DFT results

With r²SCAN+rVV10, we obtain for an antiparallel bilayer of MgCl2 on ZrS2 with its upper layer shifted 7/12 of the cell's long diagonal from AbC CbA stacking (bottom-up stacking notation with anions in capitals, lattice-matched by strain, the AbC AcB registry lies at 1/3) (remark: not checked against measurements) an energy referenced to the AbC AcB stacking order of 11.94 meV per unit cell, a spacing of the atomic planes bounding the van der Waals gap of 3.185 Å and an electrostatic potential step Δφ across the slab (vacuum above minus below) of 77.1 mV.
With optB86b-vdW, we obtain for an antiparallel bilayer of MgCl2 on PtSe2 midway between AbC AcB and AbC BaC stacking (sites lettered from the bottom, anions in capitals, strained to a common lattice) (remark: not checked against measurements; sensitive to the choice of valence shells) an energy referenced to the AbC AcB stacking order of 11.18 meV per unit cell and a spacing of the atomic planes bounding the van der Waals gap of 3.270 Å.
Calculations on a heterobilayer of SnSSe atop HfSe2 obtained from AbC CbA stacking by shifting the upper layer 5/6 of the cell's long diagonal, S-Sn-Se from the bottom (bottom-up stacking notation with anions in capitals, lattice-matched by strain, the AbC AcB registry lies at 1/3) with r²SCAN+rVV10 (remark: not checked against measurements) yield an energy referenced to the AbC AcB stacking order of 50.57 meV per unit cell, a spacing of the atomic planes bounding the van der Waals gap of 3.471 Å and an electrostatic potential step Δφ across the slab (vacuum above minus below) of 314.0 mV.
Calculations on a PtSe2-supported ZrSSe layer (Se-Zr-S upward) in AbC BaC registry (registry given bottom first, anions in caps, strained to a shared lattice constant a) with rev-vdW-DF2 (remark: not checked against measurements; sensitive to the choice of valence shells) yield an energy referenced to the AbC AcB stacking order of -17.00 meV per unit cell and a spacing of the atomic planes bounding the van der Waals gap of 2.981 Å.
With HSE06-D3(BJ) on r²SCAN+rVV10 geometries, we obtain for AbC CbA-stacked bilayer MgCl2 with antiparallel layer orientation (site letters run upward through the stack, cations lowercase and anions uppercase) (remark: not checked against measurements; sensitive to the layer spacing, which this method didn't relax) an energy referenced to the AbC AcB stacking order of 52.72 meV per unit cell.
Calculations on a heterobilayer of ZrSSe atop ZrS2 obtained from AbC CbA stacking by shifting the upper layer 5/12 of the cell's long diagonal, Se-Zr-S from the bottom (bottom-up stacking notation with anions in capitals, lattice-matched by strain, the AbC AcB registry lies at 1/3) with r²SCAN+rVV10 (remark: not checked against measurements) yield an energy referenced to the AbC AcB stacking order of 7.22 meV per unit cell, a spacing of the atomic planes bounding the van der Waals gap of 3.168 Å and an electrostatic potential step Δφ across the slab (vacuum above minus below) of 86.5 mV.
Calculations on a bilayer of PtSSe (Se-Pt-S from the bottom) on HfS2 in AbC CbA stacking (sites lettered from the bottom, anions in capitals, strained to a common lattice) with DFT-LDA (remark: not checked against measurements) yield an energy referenced to the AbC AcB stacking order of 68.45 meV per unit cell, a spacing of the atomic planes bounding the van der Waals gap of 3.502 Å and an electrostatic potential step Δφ across the slab (vacuum above minus below) of -439.1 mV.
Calculations on a bilayer of HfSSe (S-Hf-Se from the bottom) on ZrS2 midway between AbC AcB and AbC BaC stacking (sites lettered from the bottom, anions in capitals, strained to a common lattice) with r²SCAN+rVV10 (remark: not checked against measurements) yield an energy referenced to the AbC AcB stacking order of 12.67 meV per unit cell, a spacing of the atomic planes bounding the van der Waals gap of 3.161 Å and an electrostatic potential step Δφ across the slab (vacuum above minus below) of -26.6 mV.
With r²SCAN+rVV10, we obtain for the HfSSe-on-HfS2 bilayer with the HfSSe layer ordered Se-Hf-S upward, in the intermediate stacking midway between AbC AcB and AbC BaC (registry given bottom first, anions in caps, strained to a shared lattice constant a) (remark: not checked against measurements) an energy referenced to the AbC AcB stacking order of 13.25 meV per unit cell, a spacing of the atomic planes bounding the van der Waals gap of 3.238 Å and an electrostatic potential step Δφ across the slab (vacuum above minus below) of 34.5 mV.